crystal & case & theory & remark & log10(θ) at adsorption-desorption equilibrium for the intact molecule, 250 °C, reactions ignored \\
\hline
methylated amorphous SiO2 (a model of SiOCH), with 2.8 Si-CH3 and 1.4 OH per nm² & methanesulfonic acid adsorbed, 1.45 nm² cell, gas at 10 Pa & transition-state theory on ωB97M-V//r²SCAN+rVV10 & not checked against measurements; one patch of a glass that a learned potential made; the slab may have a lower form & -4.7 \\